monoclinic Sc4S2TeSeH4 (C2/m, no. 12)
functional: PET-OMAD-S (machine-learned potential)
shear modulus (Hill average): 68.20 GPa
Young's modulus (Hill average): 167.1 GPa
Poisson's ratio (Hill average): 0.225
longitudinal speed of sound in a polycrystal: 6.431 km/s
transverse speed of sound in a polycrystal: 3.831 km/s
elastic Debye temperature: 529.8 K

In2Al3As2Sb3 (R3m)
functional: SevenNet-0 (machine-learned potential)
shear modulus (Hill average): 16.59 GPa
Young's modulus (Hill average): 44.56 GPa
elastic constant C11: 68.98 GPa
elastic constant C12: 35.11 GPa
elastic constant C13: 34.87 GPa
elastic constant C33: 79.25 GPa

cubic AlIr7 (Fm-3m, no. 225)
functional: PET-MAD-S 1.6 (machine-learned potential)
shear modulus (Hill average): 161.1 GPa
Young's modulus (Hill average): 400.2 GPa
elastic constant C11: 413.0 GPa
elastic constant C12: 181.8 GPa
elastic constant C44: 201.2 GPa
Poisson's ratio (Hill average): 0.242

trigonal SnCdPb4Se6 (P-3m1, no. 164)
functional: PET-MAD-S 1.6 (machine-learned potential)
shear modulus (Hill average): 20.91 GPa
Young's modulus (Hill average): 55.10 GPa
elastic constant C11: 74.21 GPa
elastic constant C12: 37.53 GPa
elastic constant C13: 39.47 GPa
elastic constant C33: 72.40 GPa

LaNiSiN (P4/nmm)
functional: PET-OMAD-S (machine-learned potential)
shear modulus (Hill average): 17.36 GPa
Young's modulus (Hill average): 49.82 GPa
elastic constant C11: 171.1 GPa
elastic constant C12: 96.69 GPa
elastic constant C13: 92.62 GPa
elastic constant C33: 254.1 GPa

Ga2TeS4 (C2/m)
functional: SevenNet-0+D3(BJ) (machine-learned potential)
shear modulus (Hill average): 12.26 GPa
Young's modulus (Hill average): 29.90 GPa
highest zone-centre vibration of the computed cell: 350.5 cm⁻¹
Poisson's ratio (Hill average): 0.219

Pb3Si2 (R-3m)
functional: PET-OMat-S (machine-learned potential)
shear modulus (Hill average): 13.87 GPa
Young's modulus (Hill average): 37.13 GPa
elastic constant C11: 57.78 GPa
elastic constant C12: 25.82 GPa
elastic constant C13: 27.89 GPa
elastic constant C33: 66.05 GPa

orthorhombic CuLi4NBr2 (Immm, no. 71)
functional: HISS
shear modulus (Hill average): 20.65 GPa
Young's modulus (Hill average): 52.30 GPa
Poisson's ratio (Hill average): 0.266
longitudinal speed of sound in a polycrystal: 4.486 km/s
transverse speed of sound in a polycrystal: 2.532 km/s
elastic Debye temperature: 325.6 K

orthorhombic SnSi11 (Pmm2, no. 25)
functional: DFT (PBEsol)
shear modulus (Hill average): 54.60 GPa
Young's modulus (Hill average): 135.4 GPa
Poisson's ratio (Hill average): 0.240
Vickers hardness (empirical estimate): 8.245 GPa
longitudinal speed of sound in a polycrystal: 7.537 km/s
transverse speed of sound in a polycrystal: 4.408 km/s

trigonal Pb9Sn2Si (P3m1, no. 156)
functional: PET-MAD-S 1.6 (machine-learned potential)
shear modulus (Hill average): 13.02 GPa
Young's modulus (Hill average): 34.77 GPa
elastic constant C11: 55.36 GPa
elastic constant C12: 26.69 GPa
elastic constant C13: 23.51 GPa
elastic constant C33: 58.97 GPa

Li5InO4 (P2/m)
functional: DFT (PBEsol)
shear modulus (Hill average): 59.66 GPa
Young's modulus (Hill average): 149.5 GPa
Poisson's ratio (Hill average): 0.253
longitudinal speed of sound in a polycrystal: 6.827 km/s
transverse speed of sound in a polycrystal: 3.926 km/s

tetragonal Cu2AgBr4 (I-4, no. 82)
functional: PET-OMat-S (machine-learned potential)
shear modulus (Hill average): 5.76 GPa
Young's modulus (Hill average): 15.22 GPa
elastic constant C11: 17.86 GPa
elastic constant C12: 12.03 GPa
elastic constant C13: 12.22 GPa
elastic constant C33: 18.16 GPa

hexagonal Au2Y2Te (P-6m2, no. 187)
functional: MACE-MPA-0 (machine-learned potential)
shear modulus (Hill average): 19.76 GPa
Young's modulus (Hill average): 54.13 GPa
elastic constant C11: 126.5 GPa
elastic constant C12: 93.31 GPa
elastic constant C13: 36.19 GPa
elastic constant C33: 81.59 GPa

rhombohedral Al2Ga3P2N3 (R3m, no. 160)
functional: PET-MAD-S 1.6 (machine-learned potential)
shear modulus (Hill average): 70.44 GPa
Young's modulus (Hill average): 178.2 GPa
elastic constant C11: 214.7 GPa
elastic constant C12: 63.28 GPa
elastic constant C13: 75.36 GPa
elastic constant C33: 295.5 GPa

monoclinic BaAs2Bi (C2/m, no. 12)
functional: MACE-MPA-0 (machine-learned potential)
shear modulus (Hill average): 10.85 GPa
Young's modulus (Hill average): 29.24 GPa
Poisson's ratio (Hill average): 0.348
longitudinal speed of sound in a polycrystal: 2.681 km/s
transverse speed of sound in a polycrystal: 1.295 km/s
elastic Debye temperature: 136.7 K

orthorhombic MoIrRuNb (Pmmm, no. 47)
functional: SevenNet-l3i5 (machine-learned potential)
shear modulus (Hill average): 57.22 GPa
Young's modulus (Hill average): 159.9 GPa
Poisson's ratio (Hill average): 0.398
longitudinal speed of sound in a polycrystal: 5.137 km/s
transverse speed of sound in a polycrystal: 2.118 km/s
elastic Debye temperature: 285.0 K

tetragonal Cd2Sr2SiGe (P4mm, no. 99)
functional: MACE-MPA-0 (machine-learned potential)
shear modulus (Hill average): 23.18 GPa
Young's modulus (Hill average): 59.10 GPa
elastic constant C11: 78.13 GPa
elastic constant C12: 26.57 GPa
elastic constant C13: 28.92 GPa
elastic constant C33: 68.86 GPa

trigonal Al3Ga5N7Sb (P3m1, no. 156)
functional: MACE-MPA-0 (machine-learned potential)
shear modulus (Hill average): 49.40 GPa
Young's modulus (Hill average): 128.1 GPa
elastic constant C11: 242.1 GPa
elastic constant C12: 88.73 GPa
elastic constant C13: 66.80 GPa
elastic constant C33: 105.4 GPa

MgLiCuSnSe4 (I-4)
functional: PET-OMAD-S (machine-learned potential)
shear modulus (Hill average): 16.27 GPa
Young's modulus (Hill average): 43.48 GPa
elastic constant C11: 57.36 GPa
elastic constant C12: 38.58 GPa
elastic constant C13: 37.07 GPa
elastic constant C33: 57.92 GPa

orthorhombic Ga3Co3Mn3NbTa2 (Imm2, no. 44)
functional: DFT (r2SCAN)
shear modulus (Hill average): 128.4 GPa
Young's modulus (Hill average): 324.7 GPa
highest zone-centre vibration of the computed cell: 297.7 cm⁻¹
energy of mixing from TaMnCoGa and NbMnCoGa in the F-43m structure: -0.131 meV/atom
Poisson's ratio (Hill average): 0.264
longitudinal speed of sound in a polycrystal: 6.076 km/s

V2WO8 (Cm)
functional: MACE-MPA-0 (machine-learned potential)
shear modulus (Hill average): 50.14 GPa
Young's modulus (Hill average): 126.7 GPa
Poisson's ratio (Hill average): 0.263
longitudinal speed of sound in a polycrystal: 5.808 km/s
transverse speed of sound in a polycrystal: 3.292 km/s
elastic Debye temperature: 457.7 K

tetragonal Al2SiS (I-42d, no. 122)
functional: PET-MAD-S 1.6 (machine-learned potential)
shear modulus (Hill average): 34.15 GPa
Young's modulus (Hill average): 88.35 GPa
elastic constant C11: 97.68 GPa
elastic constant C12: 60.65 GPa
elastic constant C13: 53.80 GPa
elastic constant C33: 110.5 GPa

orthorhombic SnCdPAs (I2_12_12_1, no. 24)
functional: PET-OMAD-S (machine-learned potential)
shear modulus (Hill average): 26.68 GPa
Young's modulus (Hill average): 69.38 GPa
Poisson's ratio (Hill average): 0.300
longitudinal speed of sound in a polycrystal: 4.205 km/s
transverse speed of sound in a polycrystal: 2.246 km/s
elastic Debye temperature: 250.7 K

tetragonal Al2TlMn (I4/mmm, no. 139)
functional: PET-OMat-S (machine-learned potential)
remark: not the ground state
shear modulus (Hill average): 20.43 GPa
Young's modulus (Hill average): 48.27 GPa
elastic constant C11: 67.56 GPa
elastic constant C12: 22.30 GPa
elastic constant C13: -7.35 GPa
elastic constant C33: 78.14 GPa